{"formula": "gaseous Rh(CO)(PF3)", "case": "name: carbonyl(trifluorophosphine)rhodium", "xc": "binary-encounter-Bethe (BEB) theory on G0W0 levels//ωB97X-D3(BJ)", "remark": "not checked against measurements", "rate coefficient for ionization by electron impact (Maxwell–Boltzmann distribution, k_BT_e = 2 eV) [m³/s]": 6.7e-16, "rate coefficient for ionization by electron impact (Maxwell–Boltzmann distribution, k_BT_e = 3 eV) [m³/s]": 4.1e-15, "rate coefficient for ionization by electron impact (Maxwell–Boltzmann distribution, k_BT_e = 5 eV) [m³/s]": 2.2e-14, "rate coefficient for ionization by electron impact (Maxwell–Boltzmann distribution, k_BT_e = 10 eV) [m³/s]": 1e-13}
{"formula": "a-HfO2/a-In3GaZn2O8 stack", "case": "O atom (bonded to 1 H at 0.96 Å, 1 Zn at 2.07 Å and 2 Hf at 2.28 to 2.53 Å; bonded to the added H; 0.3 Å into the amorphous In3GaZn2O8 from the interface) at N on O's site with added H (charge +6; 1.2 Å into the amorphous In3GaZn2O8 from the interface) in a stack", "xc": "r2SCAN ΔSCF on HSE06 geometries", "remark": "atoms' shifts narrowly missed their lab check; one small model of the interface; includes a wider rearrangement of the stack; atoms move off their sites", "O 1s XPS peak shift toward higher binding energy from the average position inside the amorphous In3GaZn2O8 before the defect is introduced [eV]": 2.42}
{"formula": "iron", "sg": "Im-3m, #229", "case": "in tension along [110], other stresses relaxed", "xc": "PBEsol", "remark": "past the first instability in PBEsol", "transverse strain along [001] at 30% tensile strain [%]": -8.4, "transverse strain along [001] at 32.5% tensile strain [%]": -8.8, "transverse strain along [001] at 35% tensile strain [%]": -9.1, "transverse strain along [001] at 37.5% tensile strain [%]": -9.4, "transverse strain along [001] at 40% tensile strain [%]": -9.7}
{"formula": "added oxygen atom in amorphous Ni50Ta50", "case": "in one cell, at the highest saddle of the easiest endless path, with nearby atoms Ni 1.87, Ta 2.01, Ta 2.05, Ta 2.12 Å away, without zero-point energy", "xc": "r2SCAN", "remark": "not checked against measurements; the glass itself settled at a site, which makes this unsure; a most stable site has a host atom moved to another place, and a lower one may have been missed; for H in metallic glasses such barriers are mostly above the measured ones; a learned potential made the glass", "activation energy for diffusion [eV]": 2.34}
{"formula": "hydroxylated α-Al2O3(0001), with 15.3 bridging OH per nm²", "case": "band of the symmetric Ru-C stretch of C bonded to O and Ru (mixed with the skeletal bend at C bonded to O and Ru; one mode per cell) at the reacting site after the step Ru(chd)(CO)3 → Ru(chd)(CO)2* + CO (chd = 1,3-cyclohexadiene), 1.4 nm² cell", "xc": "rev-vdW-DF2", "remark": "the product may have lower forms", "mean bond length ⟨r⟩ of the stretching bonds [angstrom]": 1.883}
{"formula": "CH3_ad on the RhAl(110) facet terminated by both Al and Rh and already bearing Cl adatoms at an areal density of 5.9 nm⁻²", "case": "1.01 nm² cell", "xc": "rev-vdW-DF2", "remark": "this method missed its lab check on clean surfaces", "adsorption energy E_ads (negative = bound) [eV]": -1.58, "coverage-induced change in adsorption energy from the clean surface (positive if weaker) [eV]": 0.35}
{"formula": "bare tetragonal SrTiO3(001), TiO2-ended", "case": "ordered monolayer of the amine C12H27N (R-NH2 → RNH2*, R = dodecyl), 4.95 molecules per nm², 3 per cell", "xc": "rev-vdW-DF2", "remark": "this kind of calculation missed its lab check; such tilts were far too large", "average chain tilt angle with respect to the surface normal [degrees]": 27.3}
{"formula": "the reaction CH3CCH2* → CH2CCH2* + H* on Al/Cu-terminated η2-CuAl(001) (axes b < c < a)", "xc": "harmonic transition-state theory on RPBE//rev-vdW-DF2", "log10 kf(200 °C) in s⁻¹": 4.9, "log10 kf(300 °C) in s⁻¹": 6.2, "log10 kf(400 °C) in s⁻¹": 7.1, "log10 of the reverse reaction rate per site in s⁻¹ at unit coverages and 300 °C": 3.7}
{"formula": "amorphous oxide of In and Zn in the atomic ratio 5:1", "case": "O atom (neighbours In at 2.10 Å (which has 5 O), In at 2.17 Å (6 O), In at 2.24 Å (6 O), In at 2.26 Å (6 O)), defect-free, quenched sample 4, 1 eV broadening, energy scale calibrated to ZnO's measured peak", "xc": "r2SCAN with half a core hole", "remark": "such values missed their lab check; a learned potential made the glass", "leading-edge position of the O K-edge XAS at σ_abs = 0.25 Mb [eV]": 531.31, "O K-edge XAS intensity-weighted average energy (IWAE, 528–548 eV) [eV]": 538.33, "O K-edge XAS peak position (1st of 3 peaks) [eV]": 533.3, "absorption peak position E_peak at the O K edge (peak 2 of 3) [eV]": 538.7, "oxygen K-edge NEXAFS peak position (3rd peak out of 3) [eV]": 541.1}
{"formula": "clean Ru(0001)", "case": "band of the antisymmetric deformation of CH3 bonded to O (2 modes per cell) at the reacting site before the step OMe* → H2C=O* + H* (earlier: OMe is adsorbed alone), 1.0 nm² cell", "xc": "r2SCAN+rVV10", "remark": "not checked against measurements", "IR band intensity per simulation cell (electric field along the surface normal) [km/mol]": 0.0}
{"formula": "am-Ga2O3", "case": "Ga atom (bonded to 5 O at 1.89 to 2.08 Å), defect-free, quenched sample 5", "xc": "HSE06 on r2SCAN geometries", "remark": "such values missed their lab check; a learned potential made the glass", "nuclear quadrupole coupling constant C_Q of ⁷¹Ga [MHz]": -17.2}
{"formula": "diniobium nitride", "sg": "P-31m, #162", "case": "Ga at an interstitial site (Ga_i)", "xc": "r2SCAN", "remark": "not checked against measurements; it pushes an atom of N off its site", "heat of solution of Ga from bulk gallium [eV]": 4.32}